Computed values

InP [F-43m], ordered alloy with Sb on 1 of 8 P sites, neutral In8P7Sb cell of symmetry F-43m, in shear on (111) along [11-2], other stresses relaxed
functional: DFT (r2SCAN)
remark: on a k-mesh that may miss the band edges
calculated E_LUMO − E_HOMO (shear strain = 0%, zero if carrier-doped by the guest): 0.52 eV
calculated E_LUMO − E_HOMO (shear strain = 1.4%, zero if carrier-doped by the guest): 0.47 eV
calculated E_LUMO − E_HOMO (shear strain = 3.5%, zero if carrier-doped by the guest): 0.41 eV
calculated E_LUMO − E_HOMO (shear strain = 7%, zero if carrier-doped by the guest): 0.32 eV
calculated E_LUMO − E_HOMO (shear strain = 10.5%, zero if carrier-doped by the guest): 0.23 eV
calculated E_LUMO − E_HOMO (shear strain = 14%, zero if carrier-doped by the guest): 0.18 eV

InAs [F-43m], in shear on (111) along [1-10], other stresses relaxed
functional: HSE06 on r²SCAN geometries
remark: on a coarse k-mesh that may miss the band edges
band gap at the r2SCAN maximum stress: 0.07 eV

ZnTe (zinc telluride) [F-43m], under (111)[11-2] shear, all other stress components relaxed
functional: HSE06 on r²SCAN geometries
remark: on a coarse k-mesh that may miss the band edges
band gap at the r2SCAN maximum stress: 0.00 eV

HfO2 [Pca21], polar orthorhombic structure, axes b < c < a, in tension along [001], other stresses relaxed
functional: HSE06 on r²SCAN geometries
remark: on a coarse k-mesh that may miss the band edges
band gap at the r2SCAN maximum stress: 5.64 eV